Q: What does DFT-HSE06 give for the vacancy-Y pair (VN–YAl) in AlN (charge -2, spin 1/2, about Cs symmetry, nucleus: Al with 3 N at 1.93 to 1.99 Å, 2.84 Å from the atom with the most spin, mean of 2 alike)?
A: The aluminum-27 nuclear quadrupole coupling eQV_zz/h is -7.13 MHz, the ηQ is 0.31, the atomic spin population (Voronoi partitioning) is 0.168 electrons, the s-projected spin magnetization within the atom's PAW sphere is 0.033 electrons, the site-projected net spin of p character (PAW sphere) is 0.034 electrons and the d-orbital spin population in the atom's PAW sphere is 0.004 electrons.

Task: estimate the DFT-HSE06 result for F on O's site next to Mg on Al's site in alpha-Al2O3 (R-3c) (charge -1, spin 1/2, about C1 symmetry, nucleus: Al with 5 O at 1.83 to 2.00 Å, 2.69 Å from the atom with the most spin) (remark: this charge is never the stable one).
Answer: aluminum-27 nuclear quadrupole coupling eQV_zz/h -3.89 MHz, ηQ 0.17, atomic spin population (Voronoi partitioning) 0.095 electrons, s-projected spin magnetization within the atom's PAW sphere 0.022 electrons, site-projected net spin of p character (PAW sphere) 0.021 electrons and d-orbital spin population in the atom's PAW sphere 0.008 electrons